Calculations on N diffusion along the Σ3(112)[1-10] symmetric tilt GB in fcc Ir with r2SCAN meta-GGA (remark: this method missed its lab check) yield a segregation energy from the energetically most favorable site in bulk iridium (negative if exothermic) of -0.64 eV.